Experiment gives MgTe (phase not stated) a band gap of 3.6 eV. Calculations on MgTe (Fm-3m) with HSE06@PBE yield a computed band gap of 1.1 eV.